Simulation summary

When TaW6Al [R-3m] is calculated with PET-OMat-S (machine-learned potential), the elastic stiffness c44 is 75.69 GPa, the ν_VRH is 0.341, the speed of sound (longitudinal, polycrystalline) is 4.724 km s⁻¹, the transverse sound velocity v_t of the polycrystalline aggregate is 2.321 km s⁻¹ and the Debye temperature from elastic wave velocities is 306.5 K.

When BaLaTi2N5 [P4/mmm, #123] is calculated with SevenNet-l3i5 (machine-learned potential), the elastic stiffness c44 is 61.90 GPa, the ν_VRH is 0.314, the speed of sound (longitudinal, polycrystalline) is 6.499 km s⁻¹, the transverse sound velocity v_t of the polycrystalline aggregate is 3.385 km s⁻¹ and the Debye temperature from elastic wave velocities is 463.2 K.